{"compound": "bare Pnma-NiSi(010) (shortest cell edge along b)", "system": "Cl atom (bonded to Zr) of intact adsorbed ZrCl4, adsorption density 0.89 nm⁻²", "method": "r²SCAN ΔSCF on r²SCAN+rVV10 geometries", "remark": "its lab check passed, but had no case like this; the thin slab distorts; the surface is metastable, as it has a lower form; a bond of the surface opens", "core-level Cl 2p3/2 binding energy (from the Fermi level, calibrated to one measured line) [eV]": 198.19}
{"compound": "fluorinated monoclinic HfO₂(-111) surface (18.3 F/nm²)", "system": "Cl atom (bonded to Hf, and to Hf of the surface) of intact adsorbed HfCl4, adsorption density 0.76 nm⁻²", "method": "r²SCAN ΔSCF on r²SCAN+rVV10 geometries", "remark": "its lab check passed, but had no case like this; the surface is metastable, as it has a lower form; partly dissociated, with a bond stretched by over 18%; a bond of the surface opens", "core-level Cl 2p3/2 binding energy (from the vacuum level of the adsorbate-free surface, calibrated to one measured line) [eV]": 205.45}
{"compound": "H/Ru(0001) (1 ML, fcc hollow)", "system": "Cl atom (bonded to 3 Ru of the surface) of reacted Cl2 (split into 2 × Cl (on Ru)), adsorption density 0.99 nm⁻²", "method": "r²SCAN ΔSCF on r²SCAN+rVV10 geometries", "remark": "other products may be lower", "core-level Cl 2p3/2 binding energy (from the Fermi level, calibrated to one measured line) [eV]": 198.59}
{"compound": "CoSi₂(111) without adsorbates, its outer trilayer consisting of one Co plane between two Si planes", "system": "Cl atom (in Cl2W; bonded to W) of reacted WCl5 (split into Cl2W (on Co and Si), 2 × Cl (on Si) and Cl (on Co and Si)), adsorption density 0.91 nm⁻²", "method": "PBEsol ΔSCF on r²SCAN+rVV10 geometries", "remark": "its lab check passed, but had no case like this; other products may be lower", "core-level Cl 2p3/2 binding energy (from the Fermi level, calibrated to one measured line) [eV]": 198.09}
{"compound": "p(2×2) asymmetric-dimer reconstruction of clean Ge(100)", "system": "Cl atom (in Cl3Hf; bonded to Hf; Cl-Hf 2.30 Å) of the adsorbed product of the step HfCl4 → HfCl3* + Cl*, adsorption density 0.78 nm⁻²", "method": "HSE06 ΔSCF on r²SCAN+rVV10 geometries", "remark": "its lab check passed, but had no case like this; the product may have lower forms; less sure, as electrons probably drifted into a level that the hole pulls down", "core-level Cl 2p3/2 binding energy (from the vacuum level of the adsorbate-free surface, calibrated to one measured line) [eV]": 204.32}
{"compound": "pristine W(110)", "system": "Cl atom (bonded to Si, and to W of the surface; one of 3 alike) of intact adsorbed SiHCl3, adsorption density 0.88 nm⁻²", "method": "RPBE ΔSCF on r²SCAN+rVV10 geometries", "remark": "its lab check passed, but had no case like this; at best metastable, as a reacted form is lower", "core-level Cl 2p3/2 binding energy (from the Fermi level, calibrated to one measured line) [eV]": 200.73}
{"compound": "beta-Ga₂O₃ (010) (clean surface)", "system": "Cl atom (in ClMoO2; bonded to Mo, and to Ga of the surface) of the adsorbed product of the step MoO2Cl2 → MoO2Cl* + Cl*, adsorption density 0.73 nm⁻²", "method": "HSE06 ΔSCF on r²SCAN+rVV10 geometries", "remark": "its lab check passed, but had no case like this; the surface is metastable, as it has a lower form; the product may have lower forms", "core-level Cl 2p3/2 binding energy (from the vacuum level of the adsorbate-free surface, calibrated to one measured line) [eV]": 205.18}
{"compound": "(2×2) phase of fcc-site O on Ir(111) at 1/4 ML coverage", "system": "Cl atom (in Cl2Si; bonded to Si) of reacted Si2Cl6 (split into Cl2Si (on Ir and O), Cl3OSi (with O from the slab, on Ir) and Cl (on Ir)), adsorption density 0.98 nm⁻²", "method": "RPBE ΔSCF on r²SCAN+rVV10 geometries", "remark": "its lab check passed, but had no case like this; other products may be lower", "core-level Cl 2p3/2 binding energy (from the Fermi level, calibrated to one measured line) [eV]": 198.79}
{"compound": "pristine RuAl(110)", "system": "Cl atom (bonded to W, and to Ru of the surface; Cl-W 2.32 Å, Cl-surface Ru 2.41 Å) of intact adsorbed WOCl4, adsorption density 1.00 nm⁻²", "method": "RPBE ΔSCF on r²SCAN+rVV10 geometries", "remark": "its lab check passed, but had no case like this; at best metastable, as a reacted form is lower", "core-level Cl 2p3/2 binding energy (from the Fermi level, calibrated to one measured line) [eV]": 199.25}
{"compound": "bare Mo(110)", "system": "Cl atom (bonded to Si, and to Mo of the surface) of intact adsorbed SiMe3Cl, coverage 0.89 per nm²", "method": "r²SCAN ΔSCF on r²SCAN+rVV10 geometries", "remark": "its lab check passed, but had no case like this; at best metastable, as a reacted form is lower", "core-level Cl 2p3/2 binding energy (from the Fermi level, calibrated to one measured line) [eV]": 200.10}
{"compound": "non-crystalline Al₂O₃ carrying 7.2 OH per nm² of surface", "system": "Cl atom (bonded to Si; one of 2 alike) of intact adsorbed SiCl2, adsorption density 0.90 nm⁻²", "method": "r²SCAN ΔSCF on r²SCAN+rVV10 geometries", "remark": "its lab check passed, but had no case like this; one small patch, and a learned potential made the glass; the surface is metastable, as it has a lower form; at best metastable, as a reacted form is lower; a bond of the surface opens", "core-level Cl 2p3/2 binding energy (from the vacuum level of the adsorbate-free surface, calibrated to one measured line) [eV]": 203.87}
{"compound": "β-Si₃N₄ (0001) facet functionalized with NH₂ at 6.0/nm² and NH at 6.0/nm²", "system": "Cl atom (bonded to Al; one of 3 alike) of intact adsorbed AlCl3, adsorption density 0.67 nm⁻²", "method": "r²SCAN ΔSCF on r²SCAN+rVV10 geometries", "remark": "its lab check passed, but had no case like this", "core-level Cl 2p3/2 binding energy (from the vacuum level of the adsorbate-free surface, calibrated to one measured line) [eV]": 203.20}
{"compound": "bare Si(100), with buckled dimers (p(2×2))", "system": "Cl atom (bonded to Al, and to Si of the surface; one of 2 alike) of intact adsorbed AlCl3, coverage 0.85 per nm²", "method": "PBEsol ΔSCF on r²SCAN+rVV10 geometries", "remark": "its lab check passed, but had no case like this", "core-level Cl 2p3/2 binding energy (from the vacuum level of the adsorbate-free surface, calibrated to one measured line) [eV]": 204.76}
{"compound": "chlorinated rutile TiO2(110), with 2.6 terminal Cl and 2.6 bridging Cl per nm²", "system": "surface Cl atom (bonded to Ti; level with the surface's top heavy atom; one of 3 alike)", "method": "PBEsol ΔSCF on r²SCAN+rVV10 geometries", "remark": "its lab check passed, but had no case like this", "core-level Cl 2p3/2 binding energy (from the vacuum level, calibrated to one measured line) [eV]": 204.11}
{"compound": "bare Si0.5Ge0.5(100), with buckled dimers (p(2×2))", "system": "Cl atom (bonded to Si of the surface) of reacted MoO2Cl2 (split into ClMoO2 (on Ge and Si) and Cl (on Si)), coverage 0.82 per nm²", "method": "PBEsol ΔSCF on r²SCAN+rVV10 geometries", "remark": "its lab check passed, but had no case like this; one random arrangement of the alloy; other products may be lower", "core-level Cl 2p3/2 binding energy (from the vacuum level of the adsorbate-free surface, calibrated to one measured line) [eV]": 203.53}
{"compound": "pristine Rh(111)", "system": "Cl atom (in ClMoO2; bonded to Mo) of the adsorbed product of the step MoO2Cl2 → MoO2Cl* + Cl*, adsorption density 1.01 nm⁻²", "method": "RPBE ΔSCF on r²SCAN+rVV10 geometries", "remark": "its lab check passed, but had no case like this; the product may have lower forms", "core-level Cl 2p3/2 binding energy (from the Fermi level, calibrated to one measured line) [eV]": 198.45}
{"compound": "La₂O₃(0001) (hexagonal, hydroxylated, 10.0 OH/nm²)", "system": "Cl atom (in Cl3Hf; bonded to Hf, and to La of the surface; accepting 2 H bonds from O; one of 2 alike) of the adsorbed product of the step O-H* + HfCl4 → O-HfCl3* + HCl, adsorption density 0.83 nm⁻²", "method": "HSE06 ΔSCF on r²SCAN+rVV10 geometries", "remark": "its lab check passed, but had no case like this; one of several forms of this termination; the surface is metastable, as it has a lower form; the product may have lower forms; a little less sure, as it converged slowly", "core-level Cl 2p3/2 binding energy (from the vacuum level of the adsorbate-free surface, calibrated to one measured line) [eV]": 202.35}
{"compound": "hydroxylated bixbyite Y2O3(111), with 3.1 bridging OH per nm²", "system": "Cl atom (in ClMoO2; bonded to Mo) of the adsorbed product of the step O-H* + MoO2Cl2 → O-MoO2Cl* + HCl, coverage 0.52 per nm²", "method": "HSE06 ΔSCF on r²SCAN+rVV10 geometries", "remark": "its lab check passed, but had no case like this; the product may have lower forms; less sure, as electrons probably drifted into a level that the hole pulls down", "core-level Cl 2p3/2 binding energy (from the vacuum level of the adsorbate-free surface, calibrated to one measured line) [eV]": 204.73}
{"compound": "pristine Cu(111)", "system": "Cl atom (in Cl2Mo; bonded to Mo, and to Cu of the surface; one of 2 alike) of the adsorbed product of the step MoCl3* → MoCl2* + Cl* (earlier: MoCl5 dissociates at its bond to Cl, then the fragment gives Cl to the face), adsorption density 1.14 nm⁻²", "method": "PBEsol ΔSCF on r²SCAN+rVV10 geometries", "remark": "its lab check passed, but had no case like this; the product may have lower forms", "core-level Cl 2p3/2 binding energy (from the Fermi level, calibrated to one measured line) [eV]": 198.41}
{"compound": "ZnO(0001) (wurtzite, hydroxylated, 5.6 bridging OH/nm²)", "system": "Cl atom (in Cl3Si; bonded to Si; one of 3 alike) of reacted SiCl4 (split into Cl3Si (on O) and Cl (on Zn)), adsorption density 0.92 nm⁻²", "method": "r²SCAN ΔSCF on r²SCAN+rVV10 geometries", "remark": "its lab check passed, but had no case like this; the slab has an unscreened polarization field; the slab's own field lowers the top's lines by roughly 0.2 eV against the substrate's; other products may be lower", "core-level Cl 2p3/2 binding energy (from the vacuum level of the adsorbate-free surface, calibrated to one measured line) [eV]": 203.59}
{"compound": "F-covered α-cristobalite SiO₂(101) (F coverage = 4.9 nm⁻²)", "system": "Cl atom (bonded to Hf; one of 4 alike) of intact adsorbed HfCl4, adsorption density 0.61 nm⁻²", "method": "r²SCAN ΔSCF on r²SCAN+rVV10 geometries", "remark": "its lab check passed, but had no case like this", "core-level Cl 2p3/2 binding energy (from the vacuum level of the adsorbate-free surface, calibrated to one measured line) [eV]": 205.32}
{"compound": "clean (-111) face of ZrO₂ in the monoclinic phase", "system": "Cl atom (bonded to 2 Zr of the surface) of reacted Si2Cl6 (split into Cl4Si2 (on O and Zr) and 2 × Cl (on Zr)), adsorption density 0.75 nm⁻²", "method": "r²SCAN ΔSCF on r²SCAN+rVV10 geometries", "remark": "its lab check passed, but had no case like this; other products may be lower", "core-level Cl 2p3/2 binding energy (from the vacuum level of the adsorbate-free surface, calibrated to one measured line) [eV]": 203.26}
{"compound": "clean C54 TiSi₂(001) surface", "system": "Cl atom (bonded to Ti of the surface) of reacted SiMe3Cl (split into C3H9Si (on Si and Ti) and Cl (on Ti)), adsorption density 0.64 nm⁻²", "method": "PBEsol ΔSCF on r²SCAN+rVV10 geometries", "remark": "its lab check passed, but had no case like this; the thin slab distorts; the surface is metastable, as it has a lower form; other products may be lower", "core-level Cl 2p3/2 binding energy (from the Fermi level, calibrated to one measured line) [eV]": 198.21}
{"compound": "AlN(0001) with 75% F coverage relative to the top-layer Al sites", "system": "Cl atom (in Cl3Si; bonded to Si; Cl-Si 1.98 Å; one of 2 alike) of reacted SiCl4 (split into Cl3Si (on F) and Cl (on Al)), adsorption density 1.00 nm⁻²", "method": "PBEsol ΔSCF on r²SCAN+rVV10 geometries", "remark": "its lab check passed, but had no case like this; the slab has an unscreened polarization field; the slab's own field lowers the top's lines by roughly 0.55 eV against the substrate's; other products may be lower", "core-level Cl 2p3/2 binding energy (from the vacuum level of the adsorbate-free surface, calibrated to one measured line) [eV]": 206.81}
{"compound": "pristine NiAl(110)", "system": "Cl atom (bonded to P; one of 3 alike) of intact adsorbed PCl3, adsorption density 1.08 nm⁻²", "method": "RPBE ΔSCF on r²SCAN+rVV10 geometries", "remark": "its lab check passed, but had no case like this; at best metastable, as a reacted form is lower", "core-level Cl 2p3/2 binding energy (from the Fermi level, calibrated to one measured line) [eV]": 199.06}
{"compound": "pristine TiN(100)", "system": "Cl atom (bonded to Al, and to Ti of the surface) of intact adsorbed AlMe2Cl, adsorption density 0.86 nm⁻²", "method": "r²SCAN ΔSCF on r²SCAN+rVV10 geometries", "remark": "its lab check passed, but had no case like this; the hole is probably overscreened in this small cell", "core-level Cl 2p3/2 binding energy (from the Fermi level, calibrated to one measured line) [eV]": 200.03}